Simulation summary

With DFT-PBE, we obtain for AlB2-type TiB2 (-1.2% uniaxial strain parallel to [1-100]) a N(E) within ~0.2 eV of EF of 0.124 states/eV per atom.
Calculations on trigonal TiNbN2 (P-3m1) with DFT (LDA) yield a N(E) within ~0.2 eV of EF of 0.379 states/eV per atom.
With DFT-PBE, we obtain for tetragonal NiCuAl2 (P4/mmm) a N(E) within ~0.2 eV of EF of 0.243 states/eV per atom and a ⟨vF⟩ of 9.068 10⁵ m/s.
With DFT-PBEsol, we obtain for tetragonal TiZr3N4 (P4/mmm) a N(E) within ~0.2 eV of EF of 0.358 states/eV per atom.
With DFT-PBE, we obtain for fluorite-type LaH2 a N(E) within ~0.2 eV of EF of 0.313 states/eV per atom and a ⟨vF⟩ of 5.194 10⁵ m/s.
With DFT-PBE, we obtain for rock-salt LaS (Fm-3m) (external pressure of 2 GPa) a N(E) within ~0.2 eV of EF of 0.556 states/eV per atom, a ⟨vF⟩ of 7.222 10⁵ m/s, a direction-averaged Drude plasma frequency of 5.844 eV and a bulk resistivity × MFP, directional mean of 11.19 10⁻¹⁶ Ω m².
Calculations on Zr4CN3 (Pm-3m) with revPBE yield a N(E) within ~0.2 eV of EF of 0.301 states/eV per atom.
Calculations on fluorite-type PtGa2 ((110) plane strained biaxially by -3%) with DFT (LDA) yield a N(E) within ~0.2 eV of EF of 0.384 states/eV per atom and a ⟨vF⟩ of 10.29 10⁵ m/s.
With DFT (r2SCAN), we obtain for B2 RuGa (Pm-3m) (external pressure of 1.5 GPa) a N(E) within ~0.2 eV of EF of 0.843 states/eV per atom and a ⟨vF⟩ of 5.005 10⁵ m/s.
With LDA+SOC, we obtain for CsCl-type LuHg (Pm-3m) a N(E) within ~0.2 eV of EF of 0.785 states/eV per atom and a ⟨vF⟩ of 4.505 10⁵ m/s.
Calculations on tetragonal TiHfCN (P4/mmm) with DFT (r2SCAN) yield a N(E) within ~0.2 eV of EF of 0.277 states/eV per atom, a ⟨vF⟩ of 7.084 10⁵ m/s, a Voigt–Reuss–Hill shear modulus of 203.0 GPa, a Young's modulus E in the Hill approximation of 486.7 GPa, an elastic stiffness constant C11 of 555.0 GPa and an elastic stiffness constant C12 of 163.4 GPa.
With DFT-PBEsol, we obtain for rutile-type OsO2 ((110) plane strained biaxially by -1.5%) a N(E) within ~0.2 eV of EF of 0.487 states/eV per atom, a direction-averaged Drude plasma frequency of 3.569 eV, a bulk resistivity × MFP, directional mean of 14.16 10⁻¹⁶ Ω m², a strain-induced change in total energy of 12.30 meV/atom and an average in-plane stress (tensile positive) of -12.79 GPa.
Calculations on fluorite-type CoSi2 (+1% uniaxial strain parallel to [110]) with DFT (LDA) yield a N(E) within ~0.2 eV of EF of 0.336 states/eV per atom, a ⟨vF⟩ of 7.537 10⁵ m/s, a strain-induced change in total energy of 0.888 meV/atom and a uniaxial stress σ (positive in tension) of 2.348 GPa.
With BLYP, we obtain for hexagonal TiMoN2 (P63/mmc) a N(E) within ~0.2 eV of EF of 0.667 states/eV per atom.
Calculations on TiMo2Pt (P42/mmc) with r2SCAN+SOC yield a N(E) within ~0.2 eV of EF of 1.192 states/eV per atom.
With WC, we obtain for cubic HfMo2 (Fd-3m) a N(E) within ~0.2 eV of EF of 0.523 states/eV per atom.